First-principles data

[at 0 K, r2SCAN] RbSeO2F in Cmc21: largest clamped Pockels coefficient r = 12.58 pm/V, largest clamped n³r = 57.0 pm/V, clamped n³r over the permittivity along the field in the best direction = 5.66 pm/V
[r2SCAN] YOs4Sb12 in Im-3: magnetic moment = 0.0 μB/atom
[PBEsol] Ni₂SrSi in P6₃/mmc, No. 194: resistivity at 300 K = 12 μΩ cm
[HSE06 with spin-orbit coupling] MgGa2Sb2Te in P63/mmc: band gap by HSE06 with spin-orbit coupling = 0.00 eV, inversion energy by HSE06 (negative if inverted) = -0.43 eV, topological band gap by HSE06 = 0.00 eV
[HSE06] MgCa₃Si₂ in P2₁/m, No. 11: computed band gap = 0.3 eV
[HSE06] CF₅Cl in R3m, No. 160: computed least direct gap = 5.13 eV
[r2SCAN] triclinic bismuth niobate: bulk modulus = 88 GPa
[r2SCAN+rVV10] Sc₂Sr₃O₅I₂ in I2₁3, No. 199: hole mass in the heaviest direction = 2.15 mₑ, holes' distance to the next band at their edge = 0.38 eV, electrons' least distance to the next band, among the states near their edge = 0.59 eV, holes' least distance to the next band, among the states near their edge = 0.16 eV, distance from the electrons' edge to the other spin's = 0.00 eV, distance from the holes' edge to the other spin's = 0.00 eV
[r2SCAN] defect chalcopyrite zinc aluminum telluride: density-of-states mass of the holes = 2.363 mₑ, holes' distance to the next band at their edge = 0.00 eV, complexity factor of the electrons = 2.8
[isotropic Eliashberg theory in PBEsol] MoTi in Fd3̄m, No. 227: superconducting temperature by isotropic Eliashberg theory = 12.6 K [experiment: Ti0.5Mo0.5 (alloy, β, Im-3m): superconducting temperature 1.8 K (polycrystal, quenched from 1100 °C, magnetic)]
[anisotropic Eliashberg theory in r2SCAN] Ga₅Sr₅Si₃H₂ in R3m, No. 160: superconducting temperature by anisotropic Eliashberg theory in r2SCAN = 5.0 K
[r2SCAN+rVV10] Nb₂NaS₄ in Pmm2, No. 25: computed band gap = 0.0 eV
[r2SCAN+rVV10] HgNa₂SiTe₄ in I4̄2m, No. 121: volume = 29 Å³/atom
[r2SCAN+rVV10] Co3NbO6 in R3: magnetic moment = 0.0 μB/atom
[HSE06] SrMgHF3 in Cmc21: electronic permittivity = 2.28, lowest optical vibration at Γ = 74 cm⁻¹, highest vibration at Γ, with the longitudinal shift = 1261 cm⁻¹
[r2SCAN] ZrBr₄ (zirconium tetrabromide) in Cmmm, No. 65: electronic permittivity = 4.13
[PBEsol] ScRhH in P4/mmm: computed band gap = 0.0 eV
[PBEsol] MgCa₃Li₈F₁₆ in P4/nmm, No. 129, compare: mixture: volume in PBEsol = 10.25 Å³ per atom, formation energy in PBEsol = -3.310 eV per atom
[r2SCAN+rVV10] Sr2ScO3Cl in P4/nmm: density = 4.35 g/cm³, energy above competing phases = -14 meV/atom, cohesive energy = 5.96 eV/atom
[r2SCAN+rVV10] LiGaGeSe4 in I-4: density = 4.45 g/cm³, energy above competing phases = 3 meV/atom, cohesive energy = 3.51 eV/atom
[phonons alone in r2SCAN, at 300 K] SnCa₃H in Pm3̄m, No. 221: mean free path of electrons at 300 K in r2SCAN = 7.9 nm
[HSE06] IO₂F (iodyl fluoride) in Cc, No. 9: computed band gap = 4.1 eV
[r2SCAN+rVV10] KYO2 in R-3m: magnetic moment = 0.0 μB/atom
[r2SCAN] NaAuI₄O₁₂ in C2, No. 5: density = 5.28 g/cm³, energy above competing phases = 15 meV/atom, cohesive energy = 2.85 eV/atom